First-principles data

* scandium aluminum carbide ScAl3C3 [P6_3/mmc, #194], neutral C vacancy (V_C) (5-fold site), 42-atom simulation cell, with respect to the elemental phases: r2SCAN meta-GGA (remark: doubtful) defect formation energy 3.4 eV
* theta-aluminum(III) oxide, neutral Al vacancy (V_Al) (6-fold site), O-rich limit, 30-atom supercell: SCAN (remark: doubtful: it includes the strain energy of another functional's geometry) defect formation energy 4.8 eV
* In3AlAsSb3 [R3m, #160], neutral As antisite on the In site (As_In) (site 1 of 3), 32-atom simulation cell, with respect to the elemental phases: PET-MAD-S 1.6 (machine-learned potential) defect formation energy 0.3 eV
* carbon (C) [R-3m, #166], neutral C vacancy (V_C) (site 2 of 2), 36-atom simulation cell, with respect to the elemental phases: PET-OMat-S (machine-learned potential) (remark: doubtful: it includes the strain energy of another functional's geometry) defect formation energy 7.4 eV